RPBE run on single Sn adatom at a type-A step edge (square microfacet) of Co(0001) (remark: the same calculation in r2SCAN+rVV10 missed its lab check on metal adatoms) finished: ΔE_ads at the bottom of the step, from the free atom (negative for exothermic adsorption) = -4.039 eV
r2SCAN+rVV10 on r2SCAN geometries run on single Mo atom inserted into an amorphous SiCN:H network with 21 at.% H, lowest-energy site per supercell, averaged over supercells (remark: not checked against measurements; the glass is a bond-switching model; the guest binds to a flaw of the glass in some cells) finished: (+/3+) transition level above the valence band = 0.08 eV, (0/+) donor level above the valence band = 0.36 eV